{"compound": "trigonal Ti2Mo2S5Se3", "space_group": "P3m1", "system": "neutral missing Se atom (site 1 of 3), 36-atom supercell, elemental reference states", "method": "HSE06+D3(BJ)", "remark": "doubtful: it includes the strain energy of another functional's geometry", "formation energy [eV]": 3.81}
{"compound": "tetragonal BaNb7O9", "space_group": "P4/mmm", "system": "Ga atom occupying a Nb lattice site (site 3 of 3), substituted fraction x = 1/14", "method": "HSE06 hybrid DFT", "remark": "doubtful: it includes the strain energy of another functional's geometry", "substitution energy [eV]": 2.51}
{"compound": "monoclinic Hf3GeO8", "space_group": "P2/m", "system": "Zr atom occupying a Hf lattice site (site 1 of 2), substituted fraction x = 1/6", "method": "HSE06 hybrid DFT", "calculated widest gap near the Fermi level [eV]": 4.253, "calculated gap between filled and empty levels [eV]": 4.253}
{"compound": "monoclinic K5H3F2", "space_group": "C2/m", "system": "(010) slab, film thickness 3.8 Å", "method": "HSE06 hybrid DFT", "calculated band gap [eV]": 3.41}